DFT results

Sn5Se7 (P21/m) by DD-r2SCANH with spin-orbit coupling -> excess of the least direct gap over the band gap by DD-r2SCANH 0.07 eV